With PBEsol, we obtain for ZrTiO4 in Cmmm (-1.6% biaxial strain in the (100) plane) a first-shell Ti bond distance (max.) of 1.962 Å and an ε⊥ (normal to the (100) plane) of 0.767 %.
Calculations on CdZn4S5 in I-4m2 (+3% biaxial strain in the (110) plane) with PET-MAD-S 1.6 (machine-learned potential) yield an E_strained − E_unstrained of 9.203 meV/atom and a direction-averaged in-plane stress σip (positive for tension) of 2.245 GPa.
Calculations on monoclinic HfVO₄ in No. 14 with PBEsol+U yield a maximum site-projected spin moment of 1.011 Bohr magnetons.
Calculations on hexagonal Sr₃NdV₂O₉ in No. 194 with PBE+U yield a formation energy from the elements of -3.01 eV per atom.
Calculations on rhombohedral PbCaF₄ in No. 166 with PBE+D3(BJ) yield a single-crystal elastic constant C13 of 56.64 GPa, a single-crystal elastic constant C33 of 110.4 GPa, a single-crystal elastic constant C44 of 34.47 GPa, a ν_VRH of 0.333, a polycrystalline P-wave velocity of 4.373 km s⁻¹ and a vt (polycrystal) of 2.189 km s⁻¹.
With PBEsol, we obtain for monoclinic Sc₇AlN₈ in No. 12 (-2.4% uniaxial strain along [100]) a unit-cell parameter a of 13.35 Å, a cell parameter along the b axis of 3.149 Å, a lattice parameter c of 10.32 Å, a crystal density of 4.392 g/cm3, a mean NN distance of 2.150 Å and a shortest Sc nearest-neighbour distance of 2.152 Å.
With LDA+U, we obtain for orthorhombic Pb₂TiSnO₆ in No. 25 a theoretical lowest direct bandgap of 1.934 eV.
Calculations on monoclinic VNb₂CN₂ in No. 5 with PET-MAD-S 1.6 (machine-learned potential) yield a G_VRH of 197.7 GPa, a modulus of elasticity (Hill average) of 478.1 GPa, a ν_VRH of 0.209, a polycrystalline P-wave velocity of 8.543 km s⁻¹, a vt (polycrystal) of 5.181 km s⁻¹ and a Debye temperature (elastic) of 780.9 K.